1. a-InGaZnO₄ (low density, 4.75 g/cc), metal with a share of the trapped electrons at interstitial H (charge -1; with two electrons trapped on metals): LAK ΔSCF on r2SCAN geometries (remark: not checked against measurements; a learned potential made the glass; without the cell's charged background, about 0.2 eV higher per unit of positive charge; most sites may ionize in a larger cell; some sites include a lasting rearrangement of the glass; most sites are probably less stable than at charge +1) Zn 2p ⟨ΔE_b⟩ over 7 Zn sites (zero at the mean Zn binding energy of the film without defects) -0.19 eV, minimum Zn 2p core-level shift (CLS) across 7 Zn sites, referenced to the mean Zn binding energy in the defect-free film -0.44 eV, Zn 2p core-level shift (CLS) from the mean Zn 2p BE of the defect-free film, maximum across the 7 sites that are Zn 0.18 eV
2. a-InGaZnO (In:Ga:Zn = 3:1:1), Zn atom (neighbours O at 1.87, 1.94, 1.96 and 2.37 Å; nearest metal Zn at 2.79 Å; 2.82 Å from the defect) at interstitial H (charge +1; as a hydroxyl; nearest metals Zn at 2.4 Å, Zn at 2.4 Å, In at 2.6 Å, Zn at 2.8 Å and Zn at 2.9 Å): LAK ΔSCF on r2SCAN geometries (remark: not checked against measurements; a learned potential made the glass; without the cell's charged background, about 0.2 eV higher per unit of positive charge) Zn 2p binding energy relative to the average for zinc in the defect-free film 0.34 eV
3. amorphous In-Ga-Zn oxide (In:Ga:Zn = 1:1:4), Zn atom (with a share of the trapped electrons; neighbours O at 1.91, 2.01 and 2.04 Å; nearest metal Ga at 2.50 Å; 3.28 Å from the defect) at interstitial H (charge -1; as a hydroxyl; nearest metals Zn at 2.5 Å, Zn at 2.5 Å, Zn at 2.5 Å, Zn at 2.6 Å and Zn at 3.1 Å): r2SCAN ΔSCF (remark: not checked against measurements; a learned potential made the glass; metals trap two of the electrons, and in HSE06 such forms are almost never as stable as charge +1; without the cell's charged background, about 0.2 eV higher per unit of positive charge) Zn 2p binding energy relative to the average for zinc in the defect-free film -0.06 eV
4. amorphous In-Ga-Zn oxide (In:Ga:Zn = 1:3:2), Zn atom (neighbours O at 1.90, 1.90 and 1.96 Å; nearest metal Zn at 2.74 Å; 2.41 Å from the defect) at an O vacancy (charge +2; the missing O was bonded to 1 In, 1 Ga and 1 Zn; nearest metals Zn at 2.4 Å, In at 2.9 Å, Ga at 3.2 Å, Ga at 3.3 Å and Ga at 3.4 Å): HSE06 ΔSCF on r2SCAN geometries (remark: not checked against measurements; a learned potential made the glass; without the cell's charged background, about 0.2 eV higher per unit of positive charge) Zn 2p binding energy relative to the average for zinc in the defect-free film 0.98 eV
5. amorphous HfO2 on amorphous In3GaZn2O8, Zn atom (bonded to 4 O at 1.93 to 2.02 Å; 7.0 Å into the amorphous In3GaZn2O8 from the interface) in a stack: r2SCAN ΔSCF on HSE06 geometries (remark: atoms' shifts narrowly missed their lab check; one small model of the interface) Zn 2p binding energy shift relative to the average inside the amorphous In₃GaZn₂O₈ 0.03 eV
6. amorphous In-Ga-Zn oxide (In:Ga:Zn = 1:1:2), Zn atom (neighbours O at 1.95, 2.00 and 2.03 Å; H at 1.69 Å; nearest metal In at 2.85 Å; 1.69 Å from the defect) at interstitial H (charge -1; as H on metal; nearest metals Zn at 1.7 Å, In at 1.9 Å, Ga at 2.9 Å, Zn at 3.4 Å and Zn at 3.5 Å): r2SCAN ΔSCF (remark: not checked against measurements; a learned potential made the glass; usually not the lowest form at this charge; without the cell's charged background, about 0.2 eV higher per unit of positive charge) Zn 2p binding energy relative to the average for zinc in the defect-free film 0.38 eV
7. amorphous Al₂O₃/amorphous InGaZn₄O₇ heterostructure, Zn atom (bonded to 1 H at 1.80 Å and 3 O at 1.90 to 2.15 Å; bonded to the added H; 0.1 Å into the amorphous InGaZn4O7 from the interface) at an O vacancy with added 2 H (charge +2; 0.1 Å into the amorphous Al2O3 from the interface) in a stack: PBEsol ΔSCF on HSE06 geometries (remark: atoms' shifts narrowly missed their lab check; one small model of the interface; includes a wider rearrangement of the stack; atoms move off their sites) Zn 2p binding energy shift relative to the average inside the defect-free amorphous InGaZn₄O₇ 1.00 eV, initial-state term of the Zn 2p XPS chemical shift, measured from the mean peak position within the amorphous InGaZn₄O₇ layer of the model without the defect 1.21 eV, Zn 2p CLS, screening part (ref. mean line inside defect-free a-InGaZn₄O₇) -0.21 eV
8. In-Zn-O in the amorphous phase (In:Zn at. ratio 1:3), Zn atom (neighbours O at 1.92, 1.94 and 2.09 Å; H at 1.76 Å; nearest metal Zn at 2.95 Å; 1.76 Å from the defect) at an O vacancy holding two H (charge +2; as one H on metal and a hydroxyl; the missing O was bonded to 3 In and 1 Zn; nearest metals Zn at 2.1 Å, In at 2.1 Å, In at 2.2 Å, In at 2.7 Å and Zn at 2.8 Å): HSE06 ΔSCF on r2SCAN geometries (remark: not checked against measurements; a learned potential made the glass; without the cell's charged background, about 0.2 eV higher per unit of positive charge) Zn 2p binding energy relative to the average for zinc in the defect-free film 0.25 eV
9. a-InGaZnO (In:Ga:Zn = 4:1:1), Zn atom (with a share of the trapped electrons; neighbours O at 1.94, 1.98 and 2.02 Å; nearest metal In at 2.80 Å; 2.51 Å from the defect) at interstitial H (charge -1; as a hydroxyl; nearest metals In at 2.3 Å, Zn at 2.4 Å, In at 2.5 Å, Zn at 2.5 Å and In at 2.7 Å): r2SCAN ΔSCF (remark: not checked against measurements; a learned potential made the glass; it may ionize in a larger cell; metals trap two of the electrons, and in HSE06 such forms are almost never as stable as charge +1; without the cell's charged background, about 0.2 eV higher per unit of positive charge) Zn 2p binding energy relative to the average for zinc in the defect-free film -0.40 eV
10. amorphous In-Zn oxide (In:Zn = 1:1), Zn atom (neighbours O at 1.85, 1.87 and 1.97 Å; nearest metal Zn at 2.98 Å; 2.33 Å from the defect) at an O vacancy (charge +2; the missing O was bonded to 2 In and 2 Zn; nearest metals Zn at 2.3 Å, In at 2.5 Å, In at 2.7 Å, Zn at 3.1 Å and Zn at 3.2 Å): LAK ΔSCF on r2SCAN geometries (remark: not checked against measurements; a learned potential made the glass; without the cell's charged background, about 0.2 eV higher per unit of positive charge) Zn 2p binding energy relative to the average for zinc in the defect-free film 0.87 eV
11. zinc-blende SiGe, Zn at an interstitial site (Znᵢ), an ordered alloy, charge 0, atom: Zn with 4 Si at 2.47 Å and 6 Ge at 2.82 to 2.84 Å, part of the defect: HSE06 ΔSCF on r2SCAN geometries (remark: such values missed their lab check, which had only other elements; one k-point can split like atoms by about 0.3 eV) Zn 2p core-level shift with respect to Zn_Si in the -2 charge state 1.43 eV
12. Ga-Zn-O in the amorphous phase (Ga:Zn at. ratio 1:5), Zn atom (with a share of the trapped electrons; neighbours O at 1.97, 1.97 and 2.17 Å; nearest metal Zn at 2.53 Å; 2.25 Å from the defect) at an O vacancy (charge 0; the missing O was bonded to 4 Zn; nearest metals Zn at 1.5 Å, Zn at 1.6 Å, Zn at 2.3 Å, Zn at 2.4 Å and Zn at 3.6 Å): HSE06 ΔSCF on r2SCAN geometries (remark: not checked against measurements; a learned potential made the glass) Zn 2p binding energy relative to the average for zinc in the defect-free film 0.11 eV
13. In-Zn-O in the amorphous phase (In:Zn at. ratio 1:5), Zn atom (with a share of the trapped electrons; neighbours O at 1.90 and 2.08 Å; nearest metal Zn at 2.73 Å; 2.59 Å from the defect) at an O vacancy holding one H (charge -1; as H on metal; the missing O was bonded to 4 Zn; nearest metals Zn at 1.8 Å, Zn at 1.9 Å, Zn at 2.4 Å, Zn at 2.6 Å and Zn at 3.2 Å): r2SCAN ΔSCF (remark: not checked against measurements; a learned potential made the glass; it may ionize in a larger cell; metals trap two of the electrons, and in HSE06 such forms are almost never as stable as charge +1; without the cell's charged background, about 0.2 eV higher per unit of positive charge) Zn 2p binding energy relative to the average for zinc in the defect-free film -0.15 eV
14. amorphous In-Ga-Zn oxide (In:Ga:Zn = 1:3:6), Zn atom (with a share of the trapped electrons; neighbours O at 1.97, 2.04 and 2.07 Å; nearest metal Zn at 2.50 Å; 3.55 Å from the defect) at interstitial H (charge -1; as a hydroxyl; nearest metals Ga at 2.3 Å, Zn at 2.4 Å, Zn at 2.5 Å, Zn at 2.6 Å and Zn at 2.6 Å): HSE06 ΔSCF on r2SCAN geometries (remark: not checked against measurements; a learned potential made the glass; metals trap two of the electrons, and in HSE06 such forms are almost never as stable as charge +1; includes a lasting rearrangement of the glass; without the cell's charged background, about 0.2 eV higher per unit of positive charge) Zn 2p binding energy relative to the average for zinc in the defect-free film -0.14 eV
15. zincite (ZnO), Na-vacancy pair (Na_Zn–Va_O), charge -1, atom: Zn with 3 O at 2.01 to 2.03 Å and 2 Zn at 2.72 to 2.73 Å, 1.7 Å from the defect: PBEsol ΔSCF on r2SCAN geometries (remark: such values missed their lab check, which had only other elements) E_B(Zn 2p) − E_B(Zn 2p, perfect crystal) -0.04 eV
16. a-InGaZnO (In:Ga:Zn = 4:2:3), Zn atom (with a share of the trapped electrons; neighbours O at 1.96, 2.02 and 2.04 Å; nearest metal In at 2.63 Å; 2.3 Å from the defect) at interstitial H (charge -1; as a hydroxyl; nearest metals Zn at 2.3 Å, Zn at 2.3 Å, Zn at 2.5 Å, In at 2.7 Å and In at 3.1 Å): HSE06 ΔSCF on r2SCAN geometries (remark: not checked against measurements; a learned potential made the glass; it may ionize in a larger cell; metals trap two of the electrons, and in HSE06 such forms are almost never as stable as charge +1; without the cell's charged background, about 0.2 eV higher per unit of positive charge) Zn 2p binding energy relative to the average for zinc in the defect-free film -0.03 eV
17. amorphous In-Ga-Zn oxide (In:Ga:Zn = 2:1:2), Zn atom (neighbours O at 1.93, 1.97 and 2.01 Å; H at 1.62 Å; nearest metal Zn at 3.00 Å; 1.62 Å from the defect) at interstitial H (charge -1; as H on metal; nearest metals Zn at 1.6 Å, In at 2.1 Å, Zn at 2.5 Å, Ga at 2.5 Å and Zn at 3.2 Å): LAK ΔSCF on r2SCAN geometries (remark: not checked against measurements; a learned potential made the glass; usually not the lowest form at this charge; includes a lasting rearrangement of the glass; without the cell's charged background, about 0.2 eV higher per unit of positive charge) Zn 2p binding energy relative to the average for zinc in the defect-free film -0.37 eV
18. amorphous In-Ga-Zn oxide (In:Ga:Zn = 2:2:1), Zn atom (with a share of the trapped electrons; neighbours O at 2.03, 2.10 and 2.18 Å; nearest metal Ga at 2.50 Å; 4.5 Å from the defect) at interstitial H (charge -1; as a hydroxyl; nearest metals Zn at 2.5 Å, In at 2.7 Å, In at 2.8 Å, Ga at 2.9 Å and Zn at 2.9 Å): HSE06 ΔSCF on r2SCAN geometries (remark: not checked against measurements; a learned potential made the glass; it may ionize in a larger cell; metals trap two of the electrons, and in HSE06 such forms are almost never as stable as charge +1; includes a lasting rearrangement of the glass; without the cell's charged background, about 0.2 eV higher per unit of positive charge) Zn 2p binding energy relative to the average for zinc in the defect-free film -0.27 eV
19. amorphous SiO2 on amorphous InGaZnO4, Zn atom (bonded to 4 O at 1.93 to 2.13 Å; 4.1 Å from the defect's centre; 3.2 Å into the amorphous InGaZnO4 from the interface) at a Ga vacancy with added H (charge 0; 2.8 Å into the amorphous InGaZnO4 from the interface) in a stack: PBEsol ΔSCF on HSE06 geometries (remark: atoms' shifts narrowly missed their lab check; one small model of the interface; includes a wider rearrangement of the stack) Zn 2p binding energy shift relative to the average inside the defect-free amorphous InGaZnO₄ 0.34 eV, initial-state term of the Zn 2p XPS chemical shift, measured from the mean peak position within the amorphous InGaZnO₄ layer of the model without the defect 0.27 eV, Zn 2p CLS, screening part (ref. mean line inside defect-free a-InGaZnO₄) 0.07 eV